Simulation summary

According to HSE06 ΔSCF on r²SCAN+rVV10 geometries, a surface Zn atom (bonded to 3 O, and to O of the adsorbate; 1.3 Å below the adsorbate-free surface's top heavy atom) beside intact adsorbed H2O on hydroxylated w-ZnO(0001) with a bridging OH coverage of 5.6 nm⁻² (coverage 0.92 per nm²) (remark: the slab has an unscreened polarization field; the slab's own field lowers the top's lines by roughly 0.2 eV against the substrate's; its calibration, in a metal, may not carry over; a bond of the surface opens) has a Zn 2p3/2 BE (vs. E_vac of the adsorbate-free surface, one-point calibration to experiment) of 1024.50 eV. At the TASK level, a near-interface V_P at the HfO2/InP(001) interface, In-terminated (2.0 Å into the InP from interface 2, the lower cation-terminated (001) face of InP against HfO2, at a site bonded to 4 In) (remark: one site in one model; shallow levels aren't counted; the defect moves or rebonds away from this site; includes a wider rearrangement of the stack) shows an energetically favoured charge state with E_F at the top of the InP valence band of 3 e and a most stable defect charge when the Fermi energy is at the bottom of the InP conduction band of -3 e. At the DFT-r2SCAN level, substitutional nitrogen (N_O) with additional hydrogen near the a-Al2O3/a-InGaZnO4 heterointerface (0.2 Å into the amorphous InGaZnO4 from interface 1) (remark: one site in one model; includes a wider rearrangement of the stack; its depth differs with its charge; the passivant doesn't stay bonded at the defect; an unsure charge correction; not checked against measurements) shows a binding energy (positive if bound) relative to interstitial H 4.7 Å into the amorphous InGaZnO4, Fermi level at the VBM of amorphous InGaZnO4 of -0.73 eV and a H binding energy relative to interstitial H 4.7 Å into a-InGaZnO4, positive if bound, E_F at midgap of a-InGaZnO4 of -0.73 eV. According to HSE06 on r²SCAN geometries, an O atom (bonded to 4 Zn; 2.78 Å from the defect) at an O vacancy (charge +2; the missing O was bonded to 2 In and 2 Zn; nearest metals Zn at 2.2 Å, Zn at 2.7 Å, In at 2.8 Å, In at 3.0 Å and Zn at 3.1 Å) in amorphous In-Zn-O with In:Zn = 1:2 (remark: such values missed their lab check; a learned potential made the glass) has a ¹⁷O C_Q of 3.52 MHz. At the DFT-PBEsol level, the band of the wag of NH2 bonded to Si (one mode per cell) at the reacting site before the step N-H* + HfCl4 → N-HfCl3* + HCl on amorphous Si3N4 at surface coverages of 4.3 nm⁻² for NH2 and 4.3 nm⁻² for NH (1.2 nm² cell) (remark: such values missed their lab check in r2SCAN+rVV10; one small patch, and a learned potential made the glass) shows a harmonic normal-mode frequency of 665 1/cm. According to DFT-HSE06, the P–vacancy pair (P_Ge–V_Ge) in diamond-cubic germanium (at the measured lattice, charge -2, spin 1/2, about Cs symmetry, nucleus: Ge with 4 Ge at 2.45 to 2.49 Å, 4.33 Å from the atom with the most spin, mean of 2 alike) (remark: probably depends on the cell's size; sensitive to the k-mesh) has a net spin within the atom's Voronoi cell of 0.037 electrons, a s contribution to the site's PAW-sphere spin magnetisation of 0.003 electrons, a PAW-sphere p spin population of the atom of 0.019 electrons and an atomic d spin population ρ_d (PAW sphere) of 0.001 electrons. According to r²SCAN+rVV10, the band of the antisymmetric C-H stretch of CH3 bonded to three Ru (2 modes per cell) at the reacting site after the step GaMe3 → GaMe2* + Me* on clean Ru(0001) (1.0 nm² cell) (remark: such values missed their lab check in r2SCAN+rVV10; the product may have lower forms) has a harmonic wavenumber of the lowest mode in the band of 2828 1/cm and a ν̃_harm of the band's highest-wavenumber component of 2860 1/cm. At the DFT-r2SCAN level, a Sc–Ti defect pair (Sc_Hf–Ti_Hf) in monoclinic hafnium dioxide (charge -1) shows a Bader charge of one O atom 2.9 Å from the defect center (higher value of the 2 types at that distance) of -1.29 e, a Q_O (Bader, single atom at r = 3.0 Å from the defect centre) of -1.33 e, a Q_Hf (Bader, single atom at r = 3.1 Å from the defect centre) of 2.65 e, a Q_O (Bader, single atom at r = 3.2 Å from the defect centre) of -1.33 e, a Q_O (Bader, single atom at r = 3.6 Å from the defect centre) of -1.33 e and a Q_O (Bader, single atom at r = 3.8 Å from the defect centre) of -1.35 e. According to HSE06 on r²SCAN geometries, Ge-doped AlAs (F-43m, 6.25% of As sites substituted, 1.4×10²¹ cm⁻³) (periodic array of neutral dopants, at the undoped r2SCAN lattice, no spin-orbit coupling) (remark: not checked against measurements) has a change in VBM energy due to doping, with the host atom cores as reference of 0.293 eV, a Bloch spectral weight of the VB edge of 83 %, a Ge share of the VB edge of 17 %, a ΔE_C on doping (host-core aligned) of 0.063 eV, an unfolded spectral weight of the conduction band minimum of 99 % and a germanium character of the conduction band edge of 2.2 %. At the RPBE level, N diffusion along the coincidence interface of Cu(111) with N-terminated wurtzite AlN(000-1) (matched at 13:9 surface cells, rotated by 13.9°, AlN strained by -2.2% and -2.2%) (remark: the same calculation in r2SCAN missed its lab check; an idealized interface; the cell's two interfaces act on each other across the thin layer) shows a sum of migration energy along [-101] and any defect formation energy of 0.55 eV, a sum of migration energy along [1-21] and any defect formation energy of 0.55 eV, an activation energy difference relative to bulk diffusion, along the easiest direction of -0.31 eV and a segregation-corrected activation energy difference, Q_gb + E_seg − Q_bulk (easiest direction) of -0.82 eV. At the r²SCAN on HSE06 geometries level, a N–Ga defect pair (N_O–Ga_i) in β-gallia (C2/m) (charge +1, spin 1/2, on the O site with 3 Ga at a mean 1.87 Å, about Cs symmetry, nucleus: N with 4 Ga at 1.87 to 1.98 Å, part of the defect, 1.96 Å from the atom with the most spin) (remark: this charge is never the stable one) shows a ¹⁴N nuclear quadrupole coupling constant of -1.26 MHz and a net spin within the atom's Voronoi cell of -0.002 electrons. At the rev-vdW-DF2 level, PF3-precovered (3.7 nm⁻²), Si-terminated Mo3Si(110) with adsorbed Si3H8 (1.35 nm² cell) (remark: this method missed its lab check on clean surfaces; the layer rearranges into a higher form than its reference, and a lower one may exist; it may split as it lands) shows a change in adsorbate binding energy from the clean surface (positive = weakened, negative = strengthened) of 0.75 eV. At the HISS level, a Li–Sc defect pair (Li_Ga–Sc_Ga) in wurtzite gallium mononitride (P6_3mc) (net spin 2 μB at charge 0 and 1 μB at charge -1) (remark: the spin is unsure; this method missed its lab check) shows a (0/−1) thermodynamic transition level above the valence band edge of 1.00 eV and a (0/−1) thermodynamic transition level below the conduction band edge of 3.05 eV. At the DFT-r2SCAN level, Hf0.5Zr0.5O2:(Ga,F) in the polar Pca2₁ phase, 3.12% cation-site Ga and 1.56% anion-site F (stress-free, one quasi-random Zr16Hf15GaO63F cell, single domain, axis 1 the long one and 3 along the polarization as counted from fluorite) (remark: not checked against measurements) shows an elastic constant C11 of 347 GPa, an elastic constant C22 of 391 GPa, an elastic constant C33 of 393 GPa, an elastic constant C23 of 128 GPa, an elastic constant C13 of 100 GPa and an elastic constant C12 of 130 GPa. According to r²SCAN ΔSCF on HSE06 geometries, an Al atom (bonded to 2 H at 1.75 to 1.87 Å and 4 O at 1.84 to 1.91 Å; bonded to the added H; 0.3 Å into the amorphous Al2O3 from the interface) at an O vacancy with added 2 H (charge 0; 1.3 Å into the amorphous Al2O3 from the interface) in a stack of all-amorphous Al2O3-on-SiO2 stack (remark: atoms' shifts narrowly missed their lab check; one small model of the interface; the frozen core made Al's shifts 12% off in test molecules) has an aluminum 2p binding energy minus its average over the interior of the amorphous Al2O3 lacking the defect of 0.02 eV. According to DFT-r2SCAN, a W-for-Be substitution in wurtzite beryllium monoxide (remark: the spin is unsure) has an unpaired electron number in the q = +4 state of 0.0, an unpaired electron number in the q = +3 state of 1, an unpaired electron number in the q = +2 state of 2, an unpaired electron number in the q = 0 state of 0.0, an unpaired electron number in the q = -1 state of 1 and an unpaired electron number in the q = -2 state of 0.0.